First-principles data

Formula	System	Theory	Remark	Result
trigonal lithium niobate	interstitial Fe (Fe_i)	DFT (r2SCAN)	the guest may have taken a host atom's site	nearest-neighbour Fe–O distance, charge state +5 1.80 angstrom; nearest-neighbour Fe–O distance, charge state +3 1.94 angstrom; nearest-neighbour Fe–O distance, charge state +2 2.03 angstrom; nearest-neighbour Fe–O distance, charge state +1 2.00 angstrom
amorphous In-Zn oxide (In:Zn = 5:1)	O atom (bonded to 4 In; 2.89 Å from the defect) at an O vacancy (charge +2; the missing O was bonded to 3 In; nearest metals In at 2.2 Å, In at 2.4 Å, In at 2.7 Å, Zn at 2.9 Å and In at 3.4 Å)	DFT (r2SCAN)	not checked against measurements; a learned potential made the glass; without the cell's charged background, about 0.2 eV higher per unit of positive charge; with the core hole its sign may differ	initial-state ΔBE(O 1s) vs. the O mean in the defect-free film 0.42 eV; O 1s BE shift (initial state only, same atom, defective minus pristine) -0.06 eV
amorphous HfO2/amorphous Al2O3 heterostructure	O atom (bonded to 1 Al at 1.80 Å and 3 Hf at 2.21 to 2.33 Å; 2.6 Å from the defect's centre; 1.5 Å into the amorphous HfO2 from the interface) at interstitial H (charge -1; 0.1 Å into the amorphous HfO2 from the interface) in a stack	PBEsol ΔSCF on HSE06 geometries	atoms' shifts narrowly missed their lab check; one small model of the interface; includes a wider rearrangement of the stack	oxygen 1s binding energy minus its average over the interior of the amorphous HfO2 lacking the defect 0.31 eV; initial-state contribution to the O 1s core-level shift relative to the mean line position inside defect-free amorphous HfO2 -0.01 eV; ΔBE(O 1s), final-state component, w.r.t. avg. BE inside defect-free a-HfO2 0.32 eV
amorphous ternary oxide containing indium and gallium in a mole ratio of 3 to 1	O atom (neighbours In at 2.17 Å (which has 5 O), In at 2.27 Å (5 O), In at 2.28 Å (6 O), In at 2.39 Å (5 O); 2.44 Å from the defect) at interstitial H (charge -1; as H on metal; nearest metals In at 1.8 Å, In at 2.1 Å, In at 2.8 Å, In at 2.9 Å and In at 3.5 Å)	LAK ΔSCF on r2SCAN geometries	not checked against measurements; a learned potential made the glass; usually not the lowest form at this charge; without the cell's charged background, about 0.2 eV higher per unit of positive charge	O 1s chemical shift in binding energy, referenced to the average of all O sites in the defect-free film -0.36 eV